DFT results

r²SCAN predicts that Ni$_{12}$La$_{2}$Si$_{7}$ in P-6 has a states at the Fermi level per eV per atom of its element (La 5d) of 0.50, a states at the Fermi level per eV per atom of its element (La 4f) of 0.062, a states at the Fermi level per eV per atom of its element (Ni 3d) of 0.39 and a states at the Fermi level per eV per atom of its element (Si 3p) of 0.27.